Simulation summary

r2SCAN on HSE06 geometries predicts that Pt incorporated on the Zr sublattice in monoclinic ZrO2 [P21/c, No. 14] (charge +1, spin 1/2, about C1 symmetry, nucleus: Zr with 7 O at 2.03 to 2.38 Å, 2.38 Å from the atom with the most spin) (remark: hardly checked against measurements for such a metal; the isotropic part is numerically unsure by about 3 MHz; the isotropic part lacks core polarization; in a test radical the isotropic part was over 25% off the all-electron value) has a ⁹¹Zr isotropic hyperfine coupling constant of 4.95 MHz.